pristine α-Al2O3(0001), N atom (bonded to 3 H, and to Al of the surface) of intact adsorbed NH3, coverage 0.73 per nm²
functional: r2SCAN+rVV10
interatomic distance between bonded N and H atoms: 1.02 Å
d(N–Al_surf): 1.97 Å
z − z(top heavy atom of the adsorbate-free surface): 2.3 Å

(0001)-oriented β-Si3N4 with surface concentrations of 6.0 × 10¹⁴ NH2/cm² and 6.0 × 10¹⁴ NH/cm², N atom (in C4H12NSi; bonded to H, C and Si; accepting an H bond from N) of the adsorbed product of the step N-H* + SiH2(NHtBu)2 → N-SiH2(NHtBu)* + tBuNH2, coverage 0.67 per nm²
functional: r2SCAN+rVV10
remark: the product may have lower forms
interatomic distance between bonded N and H atoms: 1.01 Å
interatomic distance between bonded N and C atoms: 1.47 Å
interatomic distance between bonded N and Si atoms: 1.73 Å
r(H···A) as hydrogen-bond acceptor from N–H: 2.29 Å
z − z(top heavy atom of the adsorbate-free surface): 2.1 Å

O-precovered Ru(0001) (0.25 ML, hcp sites, 2×2), N atom (in H3N2; bonded to 2 H and N, and to Ru of the surface) of the adsorbed product of the step N2H4 → NHNH2* + H* (N2H4 dissociates at a bond to H), coverage 0.99 per nm²
functional: r2SCAN+rVV10
remark: the product may have lower forms
interatomic distance between bonded N and H atoms: 1.02 Å
interatomic distance between bonded N atoms: 1.44 Å
d(N–Ru_surf): 2.19 Å
z − z(top heavy atom of the adsorbate-free surface): 0.9 Å

pristine molybdenum (110) substrate, N atom (bonded to H and 2 C, and to Mo of the surface) of intact adsorbed pyrrole, coverage 0.89 per nm²
functional: r2SCAN+rVV10
interatomic distance between bonded N and H atoms: 1.02 Å
interatomic distance between bonded N and C atoms: 1.47 Å
d(N–Mo_surf): 2.20 Å
z − z(top heavy atom of the adsorbate-free surface): 2.2 Å